Calculated properties

Calculations on an O vacancy with 2 H atoms added near the interface between amorphous SiO<sub>2</sub> and β-Ga<sub>2</sub>O<sub>3</sub>(-201) (depth 1.0 Å in β-Ga<sub>2</sub>O<sub>3</sub> (from interface 1)) with HSE (remark: one site in one model; shallow levels aren't counted; the passivant doesn't stay bonded at the defect; includes a wider rearrangement of the stack; its depth differs with its charge) yield a stable charge with the Fermi level at the VBM of β-Ga2O3 of 4 e and a stable charge with the Fermi level at the CBM of β-Ga2O3 of 0.00 e. With HISS, we obtain for a near-interface O vacancy in a-Al<sub>2</sub>O<sub>3</sub>/β-Ga<sub>2</sub>O<sub>3</sub>(-201) (site 3.3 Å inside β-Ga<sub>2</sub>O<sub>3</sub>, measured from interface 1, coordinated by 3 Ga) (remark: one site in one model; shallow levels aren't counted) a stable charge with the Fermi level at the VBM of β-Ga2O3 of 2 e and a stable charge with the Fermi level at the CBM of β-Ga2O3 of 0.00 e.